tetragonal IrPdSb [P4/nmm] was studied in HSE06 hybrid DFT, where its computed band-gap energy equals 0.00 eV.
Within r2SCAN meta-GGA, orthorhombic TaVMo6 [Cmmm] is found to have a g(EF) of 0.44 per eV per atom.
Within r2SCAN meta-GGA, cubic V6InGe [Pm-3] is found to have an ε1 at 633 nm of 7.9 and an ε2 at 633 nm of 27.
orthorhombic Tb(SeO3)Cl [Pnma] was studied in r²SCAN shifted to the HSE06 gap (remark: 4f levels left out), where its threshold energy for direct absorption of 1 per micrometer equals 6.12 eV, its computed E_onset − Eg equals 0.08 eV, its threshold energy for direct absorption of 10 per micrometer equals 6.14 eV, its direct optical absorption coefficient α at λ = 589 nm equals 0.00 per μm and its ideal solar cell efficiency for a 0.5 μm thick absorber with direct absorption only equals 0.0 %.
Within r2SCAN meta-GGA, BaCaAu5Si2 [P4/mmm] is found to have a barium 5p occupation number per atom of 6.0, a normalized first moment of the occupied Ba 5p projected density of states about EF of -14.39 eV, a gold 5d occupation number per atom of 9.7, a normalized first moment of the occupied Au 5d projected density of states about EF of -4.97 eV, a silicon 3p occupation number per atom of 3.5 and a normalized first moment of the occupied Si 3p projected density of states about EF of -3.61 eV.
Within r2SCAN meta-GGA, tetragonal TbTi2Ga4 [I4/mmm] is found to have a formation energy of -0.61 eV atom⁻¹.
Within r2SCAN meta-GGA, orthorhombic Ru3CuGa4 [Pmmm] is found to have a R(450 nm) of 44 %, a R(550 nm) of 51 %, a R(633 nm) of 49 % and a R(650 nm) of 48 %.
Within r²SCAN+rVV10, monoclinic Ca3Rh2Bi4 [C2/m] is found to have a plasma frequency of 2.59 eV, an RMS Fermi velocity of 3.98 ×10⁵ m/s, a ρ0 × λ of 31.1 ×10⁻¹⁶ Ω m², a smallest intraband plasma frequency of 1.65 eV, a largest intraband plasma frequency of 3.43 eV and a resistivity–mean free path product along the best axis of 18.1 ×10⁻¹⁶ Ω m².
Within HSE06 hybrid DFT, Rb2CuI2Cl2 [Cmce] is found to have a computed band-gap energy of 1.95 eV.
Within r2SCAN meta-GGA, orthorhombic NaSi2N3 [Cmc21] is found to have a zz component of the Na electric-field-gradient tensor in its principal axis system of 0.75 ×10²¹ V/m², an EFG asymmetry (Na) of 0.07, a Na quadrupolar coupling constant CQ (absolute value) of 1.88 MHz, a highest NQR transition frequency for Na of 0.942 MHz, a zz component of the Si electric-field-gradient tensor in its principal axis system of -3.08 ×10²¹ V/m² and an EFG asymmetry (Si) of 0.14.
monoclinic Ba4Sn5Ge2 [P2/m] was studied in r2SCAN meta-GGA, where its hyperbolic bandwidth equals 0.00 eV and its avg. Im ε_inter for λ from 800 to 2500 nm equals 29.
Within r²SCAN+U, monoclinic K2LiMnO4 [C2/m] is found to have a magnetization of 0.20 T.